Task: estimate the PET-OMAD-S (machine-learned potential) result for delta-WN.
Answer: G_Hill 119.2 GPa, polycrystalline Young's modulus (Hill) 322.0 GPa, elastic constant C11 556.4 GPa, elastic constant C12 212.5 GPa, elastic constant C13 287.2 GPa and elastic constant C33 573.2 GPa
Experiment gives WN (phase not stated) a Young's modulus of 390 GPa (single crystal).

Task: estimate the PET-OMAD-S (machine-learned potential) result for PbGeO₄ in I4₁md (remark: doubtful: the cell is unstable against strain in DFT).
Answer: G_Hill 38.86 GPa, polycrystalline Young's modulus (Hill) 107.3 GPa, ν_VRH 0.381, longitudinal sound velocity vl (polycrystalline) 5.013 km/s, S-wave velocity of the polycrystalline material 2.196 km/s and θD from elastic constants 324.2 K